{"formula": "Tl₃Fe₃Ge₂O₇", "sg": "No. 2", "xc": "PBE+U", "volume [Å³/atom]": 22.9}
{"formula": "Ga₂InN₃", "sg": "No. 186", "case": "+1% uniaxial deformation along [11-20]", "xc": "r2SCAN", "volume [Å³/atom]": 12.9}
{"formula": "Nb₂Ti₂HfN₅", "sg": "No. 160", "case": "-1% uniaxial deformation along [11-20]", "xc": "SevenNet-0 (machine-learned potential)", "volume [Å³/atom]": 10.6}
{"formula": "Ti2SiGe", "sg": "Pmmm", "xc": "r2SCAN", "volume [Å³/atom]": 15.2}